DFT results

We ran DFT (r2SCAN) on Sn2Hf6Si in P-62m and found that its permittivity at 633 nm (ε1) is 4.5 and its permittivity at 633 nm (ε2) is 25.